Q: What does GGA-PBE give for the TiPdSi2(0 1 0) surface (P2_1/m) (7.1 Å thick film)?
A: The electron work function is 4.52 eV.

Q: What does PW91 give for the (110) surface of VFe2Co (P4/mmm) (8.1 Å film) (remark: doubtful)?
A: The electron work function is 4.58 eV.

Q: What does PW91 give for the PtPdGe2(1 0 0) surface (Pmn2_1) (9.1 Å thick film)?
A: The electron work function is 4.75 eV.

Q: What does DFT-LDA give for the Pd2HgCoO4(1 0 0) surface (C2/m) (5.9 Å thick film)?
A: The electron work function is 4.40 eV.

Q: What does GGA-PBEsol give for the titanium monosulfide(11-20) surface (P-6m2) (8.1 Å thick film)?
A: The electron work function is 3.67 eV.

Task: estimate the r²SCAN result for the (001) surface of B20 PtAl (P213) (4.9 Å film).
Answer: electron work function 4.77 eV

Task: estimate the GGA-PBE result for the (100) surface of FeCoB2 (Pmn21) (7.5 Å film).
Answer: electron work function 4.98 eV

Q: What does GGA-PBE give for the CuAl6(1 0 0) surface (C2/m) (5.6 Å thick film)?
A: The electron work function is 4.26 eV.

Task: estimate the HSEsol result for the YSc2N3(0 0 1) surface (Immm) (4.9 Å thick film).
Answer: electron work function 3.53 eV

Task: estimate the WC result for a sheet of vanadium(III) chloride.
Answer: electron work function 5.64 eV

Task: estimate the r2SCAN+SOC result for the Au2InSb(0 1 0) surface (P2_1/m) (8.6 Å thick film).
Answer: electron work function 4.30 eV

Q: What does r²SCAN give for the NiCu2Al(11-20) surface (R-3m) (3.9 Å thick film)?
A: The electron work function is 4.54 eV.

Q: What does GGA-PBE give for a (10-10) film of zinc oxide (thickness ≈ 11 Å, Ni substituted for the outermost Zn)?
A: The electron work function is 5.37 eV.

Q: What does GGA-PBEsol give for the IrCuAl2(1 1 0) surface (Cmme) (10.8 Å thick film)?
A: The electron work function is 4.81 eV.

Task: estimate the r²SCAN result for the (110) surface of V3GeN (Cmcm) (8.6 Å film).
Answer: electron work function 3.87 eV

Task: estimate the r²SCAN result for the ordered Ta0.5Nb0.5As0.5P0.5(0 1 0) surface (Pc) (4.8 Å thick film).
Answer: electron work function 4.61 eV

Task: estimate the GGA-PBE result for the (111) surface of L12 Ni3Fe (Pm-3m) (6.1 Å film).
Answer: electron work function 5.02 eV

Q: What does GGA-PBEsol give for the CaF2-type nickel disilicide(1 1 1) surface (9.3 Å thick film)?
A: The electron work function is 4.55 eV.
In the lab, NiSi2 (Fm-3m) shows a work function of 5.03 eV.

Q: What does rev-vdW-DF2 give for the ZnTi4As4Se(0 0 1) surface (I4/mmm) (7.6 Å thick film)?
A: The electron work function is 4.11 eV.

Q: What does r²SCAN give for the NbSiC2(11-20) surface (R3m) (9.6 Å thick film)?
A: The electron work function is 3.93 eV.

Task: estimate the DFT-LDA result for the CrZnTe2(11-20) surface (R-3m) (3.9 Å thick film) (remark: not the ground state).
Answer: electron work function 4.66 eV

Q: What does GGA-PBEsol give for the delta′-dititanium nitride(0 0 1) surface (I4_1/amd) (11.0 Å thick film)?
A: The electron work function is 3.59 eV.

Task: estimate the MS2 result for a (0001) film of rhodium (thickness ≈ 11 Å, Pd substituted for the outermost Rh).
Answer: electron work function 5.17 eV

Task: estimate the DFT-LDA result for the sulfur(0 0 1) surface (Cmmm) (15.5 Å thick film).
Answer: electron work function 5.18 eV
As measured, S (Fddd) has a work function of 5.4 eV.

Task: estimate the RPBE result for the RhPb2(1 0 1) surface (I4/mcm) (4.4 Å thick film).
Answer: electron work function 3.71 eV

Task: estimate the RPBE result for the CaHfIrZn(1 1 0) surface (F-43m) (4.7 Å thick film).
Answer: electron work function 1.96 eV

Q: What does GGA-PBE give for a (101) film of TiH2 (about 8 Å thick)?
A: The electron work function is 4.12 eV.

Q: What does PW91 give for the β-molybdenum monoboride(0 0 1) surface (Cmcm) (6.1 Å thick film)?
A: The electron work function is 4.15 eV.

Q: What does r²SCAN give for the (0001) surface of Mn3Sn (P63/mmc) (8.5 Å film) (remark: doubtful)?
A: The electron work function is 4.28 eV.

Task: estimate the r²SCAN result for a sheet of HfSn3Te2S6 (remark: doubtful).
Answer: electron work function 5.47 eV

Q: What does GGA-PBEsol give for the NiAs-type IrSn(10-10) surface (P6_3/mmc) (6.9 Å thick film)?
A: The electron work function is 4.48 eV.

Task: estimate the r²SCAN result for the Y2Sc2InN5(1 0 0) surface (C2/m) (9.5 Å thick film).
Answer: electron work function 3.40 eV